- NbPt2Zn (space group P4/mmm), (001) surface, ending in half a plane of Zn over Pt: r²SCAN mean tensile surface stress (τ$_{11}$ + τ$_{22}$)/2 0.4 N/m
- (101) Y$_{2}$Rh$_{3}$Ge$_{5}$ surface (space group #72), top layer Rh, then Ge: r²SCAN mean tensile surface stress (τ$_{11}$ + τ$_{22}$)/2 2.1 N/m